Computed values

Ni16Ti7SiO32 (No. 215), window: 810 1100 by hybrid DFT (HSE06) → wavenumber of the most intense infrared band in the 810–1100 cm⁻¹ region (HSE06) 826 1/cm, IR intensity IIR of the strongest band from 810 to 1100 cm⁻¹ at the HSE06 level 1476 km/mol per formula unit, total IR intensity per unit volume between 810 and 1100 cm⁻¹ (HSE06) 2.58 km/mol per Å³, intensity of the strongest IR band between 810 and 1100 cm⁻¹ relative to the total intensity of the whole IR spectrum (HSE06) 3 %, highest zone-centre vibrational wavenumber from HSE06, excluding the LO shift 826 1/cm